DFT results

formula	space group	system	method	remark	result
ZnTe	F-43m	interstitial H, net spin 0 μB at charge +1 and 1 μB at charge 0	HISS	one charge is never the lowest (negative U); such barriers missed their lab check, and real ones can be far lower	ΔE_b for e⁻ capture (Marcus), initial charge state +1 0.00 eV; classical hole-capture energy barrier from the crossing of the configuration-coordinate curves, initial charge 0 0.86 eV; hole capture barrier from Marcus theory (initial charge state 0) 0.30 eV
amorphous In-Ga oxide (In:Ga = 1:5)	-	O atom (bonded to 3 Ga at 1.85 to 1.93 Å) (the lower in coupling of 2 such), defect-free, quenched sample 3	LAK on r2SCAN geometries	such values missed their lab check; a learned potential made the glass	electric quadrupole coupling constant C_Q of the O-17 nucleus 5.83 MHz
intermetallic ScAl	Pm-3m, #221	free-standing 1.19 nm thick (110) film, at 300 K, for charge transport in the [001] direction in a slab of 5 atomic planes	r2SCAN meta-GGA	not checked against measurements	ballistic-limit G/W (chemical potential shift Δμ = -0.2 eV) 4.95 G₀/nm; ballistic-limit G/W (chemical potential shift Δμ = -0.1 eV) 5.41 G₀/nm; ballistic-limit G/W (chemical potential shift Δμ = +0.1 eV) 6.80 G₀/nm; ballistic-limit G/W (chemical potential shift Δμ = +0.2 eV) 7.08 G₀/nm
(110) slab in vacuum with 10 cation layers cleaved from bulk rock-salt AlN (space group Fm-3m)	-	double-sided adsorption, 2 HF per side per (2×2) cell of 46 Å²	one-shot HSE06 on r2SCAN+rVV10 orbitals and geometries	not checked against measurements	γ_surf (mean of both faces, relative to the crystal and free HF at 0 K) 0.71 J/m^2; ΔE vs. bulk WZ (P63mc) + free HF at 0 K 416.2 meV per cation; energy difference between the parent bulk and wurtzite (P63mc), parent minus wurtzite 314.4 meV per cation; total-energy change on adsorption per HF added to the pristine slab (negative if stabilizing) -4.039 eV